{"formula": "conversion of Ti(CH3C(CH2)CH3)Cl3* to TiCl3* plus CH3C(CH2)CH3* on the Al3Ti(110) slab terminated by aluminum", "xc": "rev-vdW-DF2", "remark": "the barrier may be far too high, as the path may not begin at the reactant's lowest pose", "Ti–C distance in the transition state, breaking bond [angstrom]": 2.63, "magnitude of the TS imaginary frequency with the slab atoms held fixed [cm-1]": 107, "transition-state net Bader charge of the adsorbate [e]": -1.28, "E_ZPE(TS) − E_ZPE(IS) [eV]": 0.02}
{"formula": "reaction Ti(N(CH3)2)(Cp)* → Ti(N(CH3)2)* + (Cp)* on Si/Ti-terminated C54-TiSi2(131) (axes a < b < c)", "xc": "rev-vdW-DF2", "remark": "a much lower path may exist; the saddle is mainly another motion than the bond's breaking", "Ti–C distance in the transition state, breaking bond [angstrom]": 2.32, "magnitude of the TS imaginary frequency with the slab atoms held fixed [cm-1]": 32, "transition-state net Bader charge of the adsorbate [e]": 0.29, "E_ZPE(TS) − E_ZPE(IS) [eV]": -0.07}
{"formula": "Ti(CH3)F3 dissociation into TiF3 and CH3 on the Al-terminated (110) surface of γ-TiAl", "xc": "rev-vdW-DF2", "Ti–C distance in the transition state, breaking bond [angstrom]": 3.64, "magnitude of the TS imaginary frequency with the slab atoms held fixed [cm-1]": 49, "transition-state net Bader charge of the adsorbate [e]": -2.25, "E_ZPE(TS) − E_ZPE(IS) [eV]": -0.05}